DFT results

[RPBE ΔSCF on r2SCAN+rVV10 geometries] gaseous triisopropylaluminium (Al(iPr)3), Al atom (bonded to 3 C), isolated molecule (remark: its lab check passed, but lacked some of these elements): Al 2p3/2 binding energy shift relative to Al bonded to 3 Cl in gas-phase AlCl3 = -3.76 eV
[r2SCAN on r2SCAN+rVV10 geometries] monoclinic HfO2 (-111) surface after fluorination (18.3 × 10¹⁴ F atoms/cm²), intact adsorbed MoO2Cl2, coverage 0.76 per nm² (remark: the surface is metastable, as it has a lower form; a bond of the surface opens): change in vacuum level on adsorption (after minus before) = -0.57 eV
[r2SCAN+rVV10] Mn4 cluster on W(110), lowest flat-lying form: smallest Mn-Mn separation within the cluster = 2.77 Å, nearest-neighbor distance to a surface W atom = 2.56 Å, net Bader charge of the cluster = 0.91 e, μ_spin(cluster), Hirshfeld = 0.0 μB, cluster/support interaction energy with the isolated cluster kept at its adsorbed geometry (positive for attraction) = 11.60 eV
[ωB97X-D3(BJ)] protonolysis reaction WOCl4(g) + H2O2(g) → WO(OOH)Cl3(g) + HCl(g): bond length r(W–Cl) (reactant 1, reacting bond) = 2.28 Å, W-Cl Mayer BO (reacting bond, reactant 1) = 1.10, Hirshfeld charge of W in the first reactant = 0.69 e, H–O interatomic distance for the bond undergoing reaction in the second reactant = 0.97 Å, Mayer's bond order for the reacting hydrogen-oxygen bond in the second-listed reactant = 0.98
[HSE06] beta-silicon nitride, Fe at an interstitial site, net spin 2 μB at charge -2 and 1 μB at charge -3 (remark: the same atoms are lower as another defect; may be a broken-symmetry spin state; the carrier changes its orbital on the way; such barriers missed their lab check, and real ones can be far lower): classical activation energy for electron capture at charge -2, from the CC diagram = 0.20 eV, Marcus barrier for electron capture in charge state -2 = 0.18 eV
[r2SCAN + T-matrix and Boltzmann transport] alpha-Al2O3 (R-3c), C on O's site, charge -1, 1 unpaired electron, no free-carrier scattering, 1e20 defects/cm³ (remark: this method missed its lab check on dopants that give free carriers; the defect's scattering is probably a little low; leaves out scattering by the defect's spin or reorientation): mode-averaged phonon-defect scattering rate at ν = 2 THz = 0.11 ns⁻¹, mode-averaged phonon-defect scattering rate at ν = 3 THz = 0.56 ns⁻¹, mode-averaged phonon-defect scattering rate at ν = 4 THz = 1.9 ns⁻¹, mode-averaged phonon-defect scattering rate at ν = 6 THz = 21 ns⁻¹, mode-averaged phonon-defect scattering rate at ν = 8 THz = 70 ns⁻¹, mode-averaged phonon-defect scattering rate at ν = 12 THz = 95 ns⁻¹
[PBEsol] nickel-doped HfO2 in the polar Pca2_1 phase, Ni on 3.12% of cation sites with compensating V_O on 1.56% of O sites, stress-free, one quasi-random Hf31NiO63 cell, uniform polarization reversal with the polar and spacer layers swapping roles (remark: the same calculation in r2SCAN+rVV10 missed its lab check; another path to the same state is lower; real films switch at far lower fields): intrinsic Ec from the steepest slope of the path (forward) = 17.4 MV/cm, backward-switching intrinsic Ec, from the steepest gradient of the energy–polarization path = 14.5 MV/cm
[r2SCAN ΔSCF] monoclinic HZO (No. 7), O self-interstitial, polar orthorhombic phase, Hf and Zr in alternate (001) planes, charge 0, on the O site with 2 Zr at 2.04 to 2.16 Å and 1 Hf at 2.13 Å, atom: O with 1 O at 1.46 Å, 2 Hf at 2.09 to 2.74 Å and 2 Zr at 2.17 to 2.84 Å, part of the defect (remark: such values missed their lab check): ΔEB(O 1s) relative to the perfect-crystal O site average = 2.10 eV, initial-state O 1s binding-energy shift with respect to the O site average in the pristine crystal = 2.04 eV, final-state relaxation contribution to the O 1s BE shift from the perfect-lattice O site average = 0.06 eV
[rev-vdW-DF2] OsO4 adsorbed on bare Cu(111), coverage 1.14 per nm², intact (remark: the same calculation in r2SCAN+rVV10 missed its lab check): adsorption energy (negative if bound) = -0.91 eV
[PBE0-D3(BJ)//ωB97X-D3(BJ)] gas-phase reaction Ru(tmm)(CO)2 + C6H5OH → RuH(OC6H5)(tmm)(CO)2, second reactant: a molecular model of a phenolic hydroxyl; surface modeled: an oxidised carbon mask, or a resist; tmm: trimethylenemethane (remark: not checked against measurements; the saddle lies below the product; a lower saddle may exist): Δ‡H at 298 K (singlet PES, referenced to separated reactants) = 78.8 kJ mol⁻¹
[ωB97X-D3(BJ)] gaseous SO2(OH), name: hydroxodioxosulfur: S Hirshfeld charge = 0.51 e, lowest net charge from Hirshfeld population analysis on any single-atom O ligand of the central S = -0.28 e, maximum Hirshfeld charge q of an individual terminal O on the central S atom = -0.25 e, Hirshfeld charge on the hydroxyl group = 0.02 e, unpaired spin population on sulfur from Hirshfeld analysis = 0.44, minimum Hirshfeld spin population on a terminal O atom bonded to the central S = 0.21
[ωB97M-V/C-PCM//B3LYP-D4] the aqueous cleavage of the Si-O bond of Si(CH3)3-OSi(OH)3 (a cluster model of a silylated oxide or low-k film) by water (helped by F⁻), 3 further explicit waters, etchant at 1 mol/L, direct path with no adduct (remark: this method missed its lab check): ΔG of the reactant complex vs. separated reactants (25 °C) = 8.9 kJ mol⁻¹, Gibbs energy of the transition state relative to the separated reactants (Si-O forms, Si-O breaks and H transfer, 25 °C) = 111.1 kJ/mol, G(product complex) − G(separated reactants) at 25 °C = 19.5 kJ mol⁻¹
[rev-vdW-DF2] the reaction CH3N(C)CH2CCH2* → CH3N(C)CH2CCH* + H* on Ni(111) (remark: not checked against measurements): ΔEr (each adsorbed species calculated separately) = -0.76 eV
[r2SCAN] wurtzite aluminum nitride (No. 186), substitutional O on the N site, charge -1, O relaxed off the site: on-site IFC of O (softest axis) = 6.6 eV/Å², O self-force constant in the principal direction of intermediate stiffness = 18.5 eV/Å², largest eigenvalue of the on-site force-constant matrix of O = 29.9 eV/Å²
[RPBE] O at the Σ7 STGB (boundary plane (21-30), tilt axis [0001]) in hcp Ru, 1.64 solute atoms per nm² (remark: the same calculation in r2SCAN missed its lab check): segregation energy at the most favorable segregation site, referenced to the lowest-energy bulk Ru site (negative means segregation is favorable) = -1.88 eV
[HSE06 on r2SCAN geometries] amorphous ternary oxide containing gallium and zinc in a mole ratio of 5 to 1, O atom (bonded to 3 Ga at 1.84 to 1.96 Å) (the lower in coupling of 2 such), defect-free, quenched sample 2 (remark: such values missed their lab check; a learned potential made the glass): nuclear quadrupole coupling constant C_Q of ¹⁷O = 4.79 MHz